Computed values

1. SH-decorated Si dangling bond with three Si back-bonds near the HfO2/Si(001) interface, bottom interface Si(001)/HfO2, no. 2, 0.7 Å on the Si side: r2SCAN (remark: one site in one model; the site was built around H, so may be tight; a lower structure may be missing; the passivant also bonds to other atoms; a nearby site is lower; a lower state of another sort isn't counted; its depth differs with its charge; not checked against measurements) passivation reaction energy (negative if exothermic) exchanging atoms with orthorhombic S8 and H2 molecules (Fermi level at mid-gap of Si) -1.80 eV, reaction energy ΔE of defect + H2S → passivated defect + 1/2 H2 (Fermi level at Si midgap, negative when exothermic) -1.52 eV
2. a Ga dangling bond (backed by two As and one O) with added SH near the interface of Al2O3 on cation-terminated In0.5Ga0.5As(001), 0.4 Å into the In0.5Ga0.5As from interface 1, the upper cation-terminated (001) face of In0.5Ga0.5As against Al2O3: r2SCAN (remark: one site in one model; the site was built around H, so may be tight; a lower structure may be missing; not checked against measurements) passivation reaction energy (negative if exothermic) exchanging atoms with orthorhombic S8 and H2 molecules (Fermi level at mid-gap of In0.5Ga0.5As) -1.24 eV, H2S-based passivation reaction energy with 1/2 H2 by-product (negative if exothermic), Fermi energy at mid-gap of In0.5Ga0.5As -0.96 eV